- cubic Sc2O3 (Ia-3), N on O's site, net spin 0 μB at charge +1 and 1 μB at charge 0: DD-r2SCAN (remark: a lower electronic state was found; such values missed their lab check) vertical transition energy for radiative electron capture, initial charge state +1 0.43 eV, vertical hole photoionization energy of the defect in charge state +1 6.28 eV
- sinoite (disilicon dinitride oxide), point defect O_N, total spin moment of 1 μB in the 0 charge state and 0 μB in the -1 charge state, with a metastable structure in the -1 charge state: HSE06 hybrid DFT (remark: one charge is never the lowest (negative U); such energies were too low in their lab check) vertical transition energy for radiative electron capture, initial charge state 0 0.64 eV, optical ionization energy (vertical) for electron detrapping from charge -1 3.61 eV, vertical emission energy for radiative hole capture at charge state -1 2.99 eV, vertical hole photoionization energy of the defect in charge state 0 5.96 eV
- baddeleyite-type hafnium oxide, V_O-W_Hf, O site with 4 Hf ligands, mean bond length 2.20 Å, net spin moment 2 μB when the charge is +2 and 1 μB when it is +1, metastable geometry at charge +2: HSE06 hybrid DFT (remark: the host also self-traps holes; such energies were too low in their lab check) vertical emission energy for radiative hole capture at charge state +1 2.01 eV, vertical hole photoionization energy of the defect in charge state +2 4.18 eV
- wurtzite aluminum nitride, V_N-Be_Al, total magnetization (μB): 1 for q = +1, 0 for q = 0: HISS (remark: such values missed their lab check) vertical transition energy for radiative electron capture, initial charge state +1 3.03 eV, optical ionization energy (vertical) for electron detrapping from charge 0 5.52 eV, vertical emission energy for radiative hole capture at charge state 0 1.10 eV, vertical hole photoionization energy of the defect in charge state +1 3.59 eV